Simulation summary

According to rev-vdW-DF2, the reaction Ni(dmap)2* → Ni(dmap)* + dmap* on Ni/Si-terminated NiSi(111) (dmap: 1-dimethylamino-2-propoxide) (remark: the surface itself rearranges; DFT didn't follow the whole path) has a Ni–O distance in the transition state, breaking bond of 2.47 Å, a modulus of the imaginary harmonic frequency of the transition structure on a rigid slab of 20 cm⁻¹, a Bader charge on the adsorbate in the transition state (net) of -1.54 e and a zero-point energy correction to the forward activation energy of -0.03 eV.
According to rev-vdW-DF2, the reaction Ni(CH3N(CH2)CH2CH(CH3)O)(dmap)* → Ni(dmap)* + CH3N(CH2)CH2CH(CH3)O* on Ni-terminated δ-Ni2Si(100) (axes b < a < c) (dmap: 1-dimethylamino-2-propoxide) (remark: the saddle has no imaginary mode on a rigid slab) has a Ni–O distance in the transition state, breaking bond of 2.19 Å, a Bader charge on the adsorbate in the transition state (net) of -1.04 e and a zero-point energy correction to the forward activation energy of -0.01 eV.